Simulation summary

formula	space group	system	theory	remark	result	measured
MgHg2Te3	Cc	(010) slab, 20.6 Å thick film	DFT-r2SCAN	-	electron affinity (EA) 4.3 eV	-
Pd3Au2Cu3	Pmmm	Pt incorporated on the Pd sublattice (Pt_Pd) (site 2 of 3), on 1 of 12 sublattice sites	DFT-PBEsol	-	energy of substitution 0.1 eV	-
Cu3Au-type Pt3In	-	(311) slab, 6.0 Å thick film	SG4	doubtful: it includes the strain energy of another functional's geometry	surface energy per unit area 2.0 J m-2	-
Hf2Ta2SSe7	P3m1	neutral Ta interstitial, 36-atom cell	MN15-L	-	density of electronic states g(E) within roughly 0.4 eV on either side of the Fermi level 0.467 states/eV per atom	-
HfTaAu	P4/nmm	(100) slab, 6.9 Å thick film	r2SCAN+SOC	doubtful: it includes the strain energy of another functional's geometry	surface energy per unit area 2.4 J m-2	-
BaFeRhP2	I-4m2	neutral vacant Ba site (Va_Ba), 25 atoms/cell	DFT-HSE06	-	density of electronic states g(E) within roughly 0.4 eV on either side of the Fermi level 0.217 states/eV per atom	-
TaPd3	P21/m	-	DFT-r2SCAN	-	minimum interatomic distance 2.719 Å	-
InGa4Te7	Pmn21	neutral vacant Te site (Va_Te) (site 3 of 4), 24-atom cell, chemical potentials of the pure elements	DFT (LDA)	doubtful: it includes the strain energy of another functional's geometry	energy of formation 1.4 eV	-
La4InGe	P21/m	neutral La self-interstitial (La_i), 24 atoms/cell	DFT-HSE06	-	density of electronic states g(E) within roughly 0.4 eV on either side of the Fermi level 0.789 states/eV per atom	-
magnesium orthogermanate	Pbam	(010) slab, 13.5 Å thick film	DFT-HSE06	-	electron affinity (EA) 2.4 eV	-
HgZn2SeTe2	P1	neutral Hg self-interstitial (Hg_i), 24 atoms/cell	PBEsol0	-	theoretical widest gap in the density of states around EF 0.882 eV; theoretical energy gap between occupied and unoccupied states 0.882 eV	-
SnPt3SSe7	P3m1	neutral O interstitial (O_i), 48 atoms/cell	DFT-PBEsol	-	density of electronic states g(E) within roughly 0.4 eV on either side of the Fermi level 0.169 states/eV per atom	-
Sc4CuTe	P21/m	S incorporated on the Te sublattice (S_Te), on 1 of 4 sublattice sites	r2SCAN+SOC	doubtful: it includes the strain energy of another functional's geometry	energy of substitution -0.7 eV	-
BaCuAs	I41md	(110) slab, 4.7 Å thick film	rev-vdW-DF2	doubtful: the gap is so narrow that the bands may be crossed or inverted	theoretical energy gap 0.1 eV	-
CrSnO4	I-4m2	(100) slab, 7.6 Å thick film	HISS	-	largest atomic spin magnetic moment 1.838 Bohr magnetons	-
ordered Cd0.75Zn0.25S	R3m	neutral vacant Cd site (Va_Cd) (site 1 of 3), 32 atoms/cell	DSH	-	theoretical widest gap in the density of states around EF 1.708 eV; largest atomic spin magnetic moment 0.376 Bohr magnetons	-
ScPd7Ge2	-	(100) thin film, ca. 8 Å thick, in the ordered crystal's own setting	DFT-PBEsol	-	lattice parameter a 3.989 Å; lattice parameter b 19.82 Å; average nearest-neighbor distance ⟨dNN⟩ 2.512 Å; out-of-plane distance between the outermost atoms 6.224 Å	-
β-molybdenum digermanide	I4/mmm	Cd incorporated on the Ge sublattice (Cd_Ge), doped with 25% cadmium	OFR2	-	density of electronic states g(E) within roughly 0.4 eV on either side of the Fermi level 0.573 states/eV per atom	-
HfPd8Al2	Immm	-	DFT-r2SCAN	-	lattice parameter a 4.024 Å; lattice parameter b 6.876 Å; lattice constant c 12.25 Å	-
BaGeAs2O8	C2/m	neutral vacant O site (Va_O) (site 2 of 3), 36-atom cell, chemical potentials of the pure elements	DFT-r2SCAN	doubtful: two programs disagree under PBEsol	energy of formation 2.3 eV	-
B1 calcium oxide	-	-	DFT-r2SCAN	-	lattice parameter a 4.795 Å; calculated density 3.379 g/cm³; average nearest-neighbor distance ⟨dNN⟩ 2.397 Å; average nearest-neighbor distance around Ca (CN = 6) 2.397 Å	a = 4.807 Å (lime, rock-salt), density = 3.32 g/cm³ (293 K, approximate)
Zr2PdGe2	P4/mbm	(100) slab, 13.2 Å thick film	DFT-r2SCAN	-	density of electronic states g(E) within roughly 0.2 eV on either side of the Fermi level 0.572 states/eV per atom	-
BaNi4O8	R-3m	Bi incorporated on the Ni sublattice (Bi_Ni) (site 1 of 2), doped with 6.25% bismuth	PBEsol+DMFT	-	largest local d moment surviving at long times in the paramagnet 0.948 Bohr magnetons; largest instantaneous d-electron local moment 1.353 Bohr magnetons	-
ordered ZnSe0.5Te0.5	I-42d	(110) slab, 6.2 Å thick film	DFT-HSE06	-	theoretical minimum vertical band gap 2.699 eV	bulk ZnSe0.5Te0.5 (alloy, F-43m): band gap = 2.3 eV